Simulation summary

Q: What does r2SCAN meta-GGA give for TaN (P-6m2) (WC-type structure, under a constant hydrostatic pressure of 8 GPa, in tension along [2-1-10], other stresses relaxed, stress and strain counted from the hydrostatic state)?
A: The length of the most stretched Ta–N bond at 12.5% tensile strain is 2.303 angstrom, the length of the most stretched Ta–N bond at 15% tensile strain is 2.322 angstrom, the length of the most stretched Ta–N bond at 17.5% tensile strain is 2.342 angstrom, the length of the most stretched Ta–N bond at 20% tensile strain is 2.362 angstrom, the length of the most stretched Ta–N bond at 22.5% tensile strain is 2.378 angstrom and the length of the most stretched Ta–N bond at 25% tensile strain is 2.393 angstrom.